Calculated properties

compound & system & functional & remark & reaction energy at infinite separation of the adsorbed species [eV] \\
\hline
the reaction CO2* → CO* + O* on Mo(110) precovered with 7.1 CO per nm² & 1.12 nm² cell & rev-vdW-DF2 & not checked against measurements & -1.45 \\
the reaction SiHOH* → OH* + SiH* on Ru(0001) & - & RPBE//rev-vdW-DF2 & not checked against measurements; a bond is so stretched that an adsorbate may be little more than its pieces & 1.09 \\